Simulation summary

Compound; Space group; System; Theory; Remark; Result; expt.
Cr2SbBr2I; Pmm2, #25; 2D slab, 2 layers; HSE03; -; net spin moment 1.07 Bohr magnetons per atom; -
CsAlBr4; Pnma; neutral Br vacancy (site 2 of 3), 24-atom cell; DFT-PBE; -; "average displacement of first-nearest-neighbor atoms away from the defect site -0.158 angstrom; greatest distance moved by any host atom 0.951 angstrom"; -
Zr2Hf3N5; C2/m, #12; Sc_Zr, 1 in 6; DFT-PBE; -; density of states N(E) averaged over approximately EF ± 0.4 eV 0.307 states/eV per atom; -
AlGaP2 (100) surface; Pmn21, #31; 7.7 Å film; DFT (LDA); -; E_surf 0.93 J/m2; -
ReWS3Se; P3m1; -; hybrid DFT (HSE06); -; calculated bandgap energy 0.00 eV; -
alpha-SnS; Pnma; (010) surface, 6.0 Å film; hybrid DFT (HSE06); -; electron affinity (EA) 4.17 eV; SnS (Pnma): electron affinity 3.65 eV (single crystal, 300 K, XPS and IPES)
In2TlSbS4; I-42m, #121; -; WC; -; average electron effective mass 0.35 m₀; -
MoW3SSe7; P3m1, #156; V_W^× (site 3 of 3), 36-atom cell, from the pure elements; rev-vdW-DF2; doubtful: it includes the strain energy of another functional's geometry; formation energy 4.90 eV; -